Computed values

SOGGA gives a BaPd2Ga(10-10) slab [R-3m] (7.6-Å-thick slab) (remark: doubtful) a D(E) averaged from about 0.2 eV below to about 0.2 eV above E_F of 0.655 states/eV per atom.